BaSbAsO6 [P312], at 8 gigapascals | HSE06 (remark: without LO-TO splitting) | highest Γ-point phonon frequency: 752 cm^-1
WGeSi [P4/mmm] | PET-OMat-S (machine-learned potential) | heat of formation: -0.10 eV/atom